1. La-substituted Hf site at the (-111) twin boundary of monoclinic-phase HfO<sub>2</sub>, most stable site, charge -1, one solute atom per 1.32 nm²: r2SCAN (remark: no finite-size charge correction; the two grains differ in potential) shortest La-O distance from the solute 2.34 Å, Bader charge on the La solute atom 2.14 e, atomic volume of the La solute (Voronoi) 12.9 Å3